DFT results

GGA-PBEsol predicts that ordered Mg0.5Zn0.5O [Pmn21, #31] has an enthalpy of formation of -2.10 eV atom⁻¹.
GFN1-xTB (tight binding) predicts that ordered Si0.5Ge0.5 [P3m1, #156] has a B0 of 76 GPa.